{"formula": "TiS2 (titanium(IV) sulfide)", "sg": "P-3m1", "case": "+1.2% uniaxial strain along [1-100]", "xc": "LDA", "lowest zone-centre optic mode frequency (negative when imaginary) [cm⁻¹]": 192.2}
{"formula": "2H-WS2", "sg": "P63/mmc", "xc": "rev-vdW-DF2", "lowest zone-centre optic mode frequency (negative when imaginary) [cm⁻¹]": 26.40}
{"formula": "GeSi5", "sg": "Imm2", "xc": "GGA-PBEsol", "lowest zone-centre optic mode frequency (negative when imaginary) [cm⁻¹]": 111.8}
{"formula": "Pb2SrZr3O9", "sg": "P4/mmm", "xc": "SevenNet-l3i5 (machine-learned potential)", "lowest zone-centre optic mode frequency (negative when imaginary) [cm⁻¹]": -129.6}
{"formula": "HgSnCO", "sg": "R3m", "case": "+1.8% shear strain between [1-100] and [0001]", "xc": "WC", "lowest zone-centre optic mode frequency (negative when imaginary) [cm⁻¹]": 36.93}
{"formula": "Ge3Si", "sg": "C2/m", "case": "+0.8% biaxial strain in the (100) plane", "xc": "PET-OMAD-S (machine-learned potential)", "lowest zone-centre optic mode frequency (negative when imaginary) [cm⁻¹]": 83.77}
{"formula": "α-BFO", "case": "at 5 GPa", "xc": "GGA-PBEsol", "lowest zone-centre optic mode frequency (negative when imaginary) [cm⁻¹]": 99.16}
{"formula": "Ge2SSe", "case": "two-dimensional structure", "xc": "WC", "lowest zone-centre optic mode frequency (negative when imaginary) [cm⁻¹]": 73.32}